| crystal | symmetry | theory | formation energy [eV per atom] | experiment |
|---|---|---|---|---|
| Cs4Cu5ZnHf2F24 | C2/m | r²SCAN+U | -2.86 | - |
| hexagonal nickel oxide (NiO) | P6_3/mmc | r²SCAN+U | -1.15 | NiO (Fm-3m): formation enthalpy = -239.7 kJ/mol (298.15 K) |
| triclinic Ga2Sn2O3 | P1 | r²SCAN+rVV10 | -1.48 | - |
| monoclinic CuCdO2 | C2/c | r²SCAN+U | -0.95 | - |